With HLE16, we obtain for the Ba₇Sb₄O(001) surface [#12] (t_film = 9.7 Å) a computed minimum direct band gap of 1.708 eV.
Calculations on the SnPb₂SeTe₂(11-20) surface [#156] (t_film = 11.1 Å) with DFT-HSE06 yield a computed minimum direct band gap of 1.210 eV.
Calculations on the (010) surface of Ca2SiO4 [C2/c] (11.0 Å film) with SG4 yield a computed minimum direct band gap of 3.793 eV.
Calculations on the ordered Sn₀.₂₅Si₀.₂₅Ge₀.₅(110) surface [#44] (hydrogen-terminated film, 3.9 Å thick) with DFT-HSE06 yield a computed minimum direct band gap of 3.791 eV.
With DFT-r2SCAN, we obtain for the Pb₂Cs₂STe₂(010) surface [#12] (t_film = 5.2 Å) a computed minimum direct band gap of 1.955 eV.
Calculations on the (11-20) surface of SnGe4S4Te [R3m] (3.9 Å film) with DFT-PBEsol yield a computed minimum direct band gap of 1.070 eV.
With r2SCAN+D3(BJ), we obtain for the Ag₂MgSiS₄(100) surface [#121] (t_film = 13.7 Å) a computed minimum direct band gap of 1.748 eV.
Calculations on the (001) surface of ScSe2 [C2/m] (15.7 Å film) with HISS yield a computed minimum direct band gap of 2.391 eV.
Calculations on the CdCaPH(11-20) surface [#186] (t_film = 6.3 Å) with HISS yield a computed minimum direct band gap of 2.424 eV.
With DFT-HSE06, we obtain for the ordered Hg₀.₅Zn₀.₅Se(100) surface [#33] (t_film = 10.7 Å) a computed minimum direct band gap of 1.671 eV.
Calculations on a sheet of CaPS3 [R-3] (4 layers) with rVV10 yield a computed minimum direct band gap of 2.674 eV.
With TASK, we obtain for BeTlCl3 [C2/m] a computed minimum direct band gap of 6.535 eV.